Simulation summary

YNi2Ge (yttrium nickel germanide) (space group P63/mmc, no. 194), (10-10) surface, 10.5 Å film; DFT (r2SCAN); density of states within about 0.2 eV of the Fermi level 0.653 states/eV per atom
intermetallic LaScAl2 (space group P4/mmm, no. 123); DFT (r2SCAN); volume 23 Å³ per atom
CoRuNi2Si2 (cobalt ruthenium nickel silicide) (space group Pmn21, no. 31); MACE-MPA-0 (machine-learned potential); shear modulus (Hill average) 82.75 GPa; Young's modulus (Hill average) 220.0 GPa; highest zone-centre vibration of the computed cell 382.1 cm⁻¹; energy of mixing from CoNiSi and RuNiSi in the Pnma structure 19.80 meV/atom; Poisson's ratio (Hill average) 0.329; longitudinal speed of sound in a polycrystal 6.369 km/s
intermetallic Ir2In3, film, in (0001) orientation,, about 11 Å thick, with Cd for the outermost In; hybrid DFT (HSE06); theoretical band gap 0.0 eV